Within DFT-r2SCAN, monoclinic NaSb(CO₃)(SO₄) (#4) is found to have a volume of 16.4 A^3/atom.
Within DFT-r2SCAN, orthorhombic CeFe₃B₂ (#65) is found to have a volume of 11.5 A^3/atom.
tetragonal Mg₃Au₂Bi (#123) was studied in DFT-r2SCAN, where its volume equals 20.6 A^3/atom.
Within DFT-r2SCAN, tetragonal La₂Rh₃CuAs₄ (#115) is found to have a volume of 18.6 A^3/atom.